According to DFT-PBE, Ca₂O₆ScV [I4/m] has an average electron effective mass of 1.00 m_0.
At the DFT-PBE level, Al2PAs [P213] shows an average electron effective mass of 0.10 m_0.
At the DFT (LDA) level, wurtzite ClCu (uniaxial strain ε = +1.6% along [11̄00]) shows an average electron effective mass of 0.18 m_0. Experiment gives unstrained ClCu (cubic (Td), F-43m) an electron mass of 0.4 m_e (single crystal).
According to DFT-PBE, Li₇NbO₆ [R3] (biaxially strained by +1% in the (0001) plane) (remark: doubtful) has an average electron effective mass of 2.60 m_0.